A (112̄0) slab of wurtzite copper monochloride in P6₃mc, no. 186 (5.7 Å thick film) was studied in DFT-PBE, where its calculated bandgap equals 2.16 eV. Experimentally, bulk CuCl (F-43m) has a band gap of 3.4 eV.

A (1 1 0) slab of thortveitite-type magnesium diarsenate (15.5 Å thick film) was studied in DFT-PBE, where its calculated bandgap equals 3.26 eV.